Crystal, Space group, Case, Theory, Result
Ta4AlW5, P4/mmm, "+2.4% biaxial strain in the (100) plane, other dimensions held", DFT-r2SCAN, density of states within about 0.2 eV of the Fermi energy 0.735 states/eV per atom; E_strained − E_unstrained 31.30 meV atom⁻¹; mean in-plane stress σ_∥ (positive = tensile) 11.89 GPa
SrMgAg5, I-4m2, -1% biaxial strain in the (001) plane, r2SCAN+SOC, density of states within about 0.2 eV of the Fermi energy 0.375 states/eV per atom
shandite-type Ni3In2Se2, -, (0001)-plane biaxial strain: +2%, TASK, density of states within about 0.2 eV of the Fermi energy 0.488 states/eV per atom
VMoSiC3, "P3m1, No. 156", -, mBEEF, density of states within about 0.2 eV of the Fermi energy 0.461 states/eV per atom